{"compound": "ordered Cd0.5Hg0.5Se", "space_group": "P-4m2", "system": "superlattice period 1 + 1", "method": "r2SCANh", "calculated VBM–CBM gap [eV]": 0.6}